Computed values

We ran optB88-vdW on rev-vdW-DF2 geometries on an ordered monolayer of the carboxylic acid C13H10O2 (R-COOH → RCOO* + ½ H2, R = biphenyl-4-yl) on adsorbate-free Cu(111) surface (areal density 3.64 nm⁻², 1-molecule supercell) (remark: not checked against measurements; noisy by about 0.05 eV) and found that its work function of the bare surface is 5.08 eV.
When an ordered monolayer of the alkyne C10H18 (R-C≡CH → RCC* + ½ H2, R = octyl) on adsorbate-free Mo(110) surface (areal density 4.77 nm⁻², 1-molecule supercell) is calculated with optB88-vdW on rev-vdW-DF2 geometries (remark: not checked against measurements; noisy by about 0.05 eV), the work function of the bare surface is 4.84 eV.